Simulation summary

crystal & system & theory & result \\
\hline
alpha-Al₂O₃ & C(O)-Zr(Al) associate, charge +1, C1 symmetry & HSE06 at r2SCAN's lattice & bond length C-O (at the defect, 80-site cell, one k-point) 1.649 Å \\
fifth intermediate in the aqueous cleavage of the Si-N bond of Si(NH2)2(OH)-N(SiH3)2 (a cluster model of silicon nitride) by H2F3⁻ & 3 further explicit waters, etchant at 1 mol/L, associative path; at this point: adduct & ωB97M-V/SMD//B3LYP-D4 & Si-N Wiberg bond order (bond to the leaving group) 0.37; intrinsic atomic orbital charge on the central Si 1.83 e; intrinsic atomic orbital charge on the leaving N -1.10 e \\